DFT results

C (carbon) (Fd-3m), Y at a substitutional site, q = 0, S = 1/2, approximate Cs symmetry
functional: DD-PBE0 on HSE06 geometries
net spin on all the C atoms: 0.88 electrons
net spin on all the Y atoms: 0.12 electrons

4H-silicon carbide (P63mc), Pd-for-Si substitution, polytype 4H, defect charge -2, total spin 1, occupying the hexagonal silicon lattice site, point group close to C3v
functional: r2SCAN on HSE06 geometries
remark: the ground state is unsure
net spin on all the C atoms: 1.06 electrons
net spin on all the Pd atoms: 0.72 electrons
net spin on all the Si atoms: 0.22 electrons